r²SCAN gives CaCuTi(PO4)3 (space group R3c) a bulk over shear modulus of 2.19, a longitudinal sound speed of 8.14 km/s, a transverse sound speed of 4.34 km/s, a mean sound speed of 4.85 km/s, a Debye temperature of 621 K and a minimum lattice thermal conductivity of 1.7 W/(m K).

r²SCAN predicts that Ti4NbN5 (space group C2/m) has a resistivity times mean free path along worst axis of 8.79 ×10⁻¹⁶ Ω m².

r²SCAN predicts that W7Mo (space group R-3m) (remark: metallic, and in good metals electrons carry most of the heat) has a bulk over shear modulus of 2.03, a longitudinal sound speed of 5.37 km/s, a transverse sound speed of 2.93 km/s, a mean sound speed of 3.27 km/s, a Debye temperature of 387 K and a minimum lattice thermal conductivity of 0.99 W/(m K).

r2SCAN+rVV10 gives Y2IrTe (space group R3m) a wavelength (dip in reflectance) of 580 nm and a reflectance (dip in reflectance) of 33 %.

r²SCAN gives MgCuAgAu (space group P4/nmm) a states at Fermi level with spin-orbit coupling of 0.28 per eV per atom.

r²SCAN gives ZrNiRu2B (space group P4/mmm) an absorption of a small sphere in water (400 to 700 nm) of 7.5 μm²/μm³ and an absorption of a small sphere in water (700 to 1350 nm) of 3.2 μm²/μm³.

r²SCAN gives Ta5Cr4Fe (space group P4/mmm) a formation energy of 0.0 eV per atom.

r2SCAN+U predicts that AgMn7O12 (space group Im-3) has a bulk modulus of 204 GPa.

r²SCAN gives La4Co (space group I41/amd) a nearest neighbours (La–Co) of 2.60 Å.

r²SCAN predicts that Ir2ZnSi (space group Fm-3m) has a colour CIELAB (L*) of 73, a colour CIELAB (a*) of 1, a colour CIELAB (b*) of 3 and a colour CIELAB (C*) of 3.

r²SCAN gives Mg3Ag2Zn2Ga4 (space group P-3m1) a plasma frequency of 6.00 eV, a rms Fermi velocity of 9.17 ×10⁵ m/s, a resistivity times mean free path of 13.2 ×10⁻¹⁶ Ω m², a lowest plasma frequency of 5.10 eV, a highest plasma frequency of 6.41 eV and a resistivity times mean free path along best axis of 11.8 ×10⁻¹⁶ Ω m².

r²SCAN gives ZnPt2Se3 (space group P-3m1) a volume of 20 Å³ per atom.

r²SCAN predicts that K3Mg20In14 (space group Pm-3m) has a field gradient Vzz (K) of 0.40 ×10²¹ V/m², a field gradient's asymmetry (K) of 0.00, a quadrupole coupling size (K) of 0.587 MHz and a highest NQR line (K) of 0.293 MHz.

r²SCAN gives Li2AcNpF8 (space group I-4) a volume of 14 Å³ per atom.

r²SCAN gives V6InSb (space group Pm-3) a quadrupole coupling size (In) of 45.6 MHz, a highest NQR line (In) of 7.61 MHz, a field gradient Vzz (Sb) of 3.17 ×10²¹ V/m², a field gradient's asymmetry (Sb) of 0.00, a quadrupole coupling size (Sb) of 41.6 MHz and a highest NQR line (Sb) of 12.5 MHz.

HSE06 predicts that CePrSbO2 (space group I4mm) (remark: 4f moments left out) has a sizes of the largest moments within atomic spheres (Ce) of 0.83 μB.

r2SCAN+rVV10 predicts that Cs3YNp2Se6 (space group C2/m) has a volume of 33 Å³ per atom.

r2SCAN+rVV10 gives Cs2InP (space group Amm2) an electrons per atom (filled shells, Cs 5p) of 5.9, a band centre from the valence band top (filled shells, Cs 5p) of -10.03 eV, an electrons per atom (filled shells, In 5s) of 1.5, a band centre from the valence band top (filled shells, In 5s) of -4.58 eV, an electrons per atom (filled shells, In 5p) of 1.9 and an electrons per atom (filled shells, P 3p) of 4.2.

r2SCAN+rVV10 gives Ba2CaPt4Sb3 (space group P-4m2) a theoretical band gap with spin-orbit coupling of 0.00 eV.

r²SCAN predicts that Sc4PdAu2Ga (space group R-3m) has a bulk modulus of 109 GPa.

r²SCAN gives LiVCoGa (space group F-43m) a r2SCAN gap without the coupling of 0.75 eV.

r2SCAN+rVV10 predicts that LiGaThCl6 (space group P-31c) has a formation energy of -2.0 eV per atom.

r²SCAN gives Sr11(CN2)2N6 (space group P42/mnm) a shear modulus of 23.5 GPa, a Young's modulus of 62.4 GPa, a Poisson ratio of 0.33, a density of 4.10 g/cm³, a hydrostatic bulk modulus of 59.8 GPa and a universal anisotropy index of 0.66.

r2SCAN+U gives U2Np3O10 (space group P-1) a site moments (U) of 1.67 μB.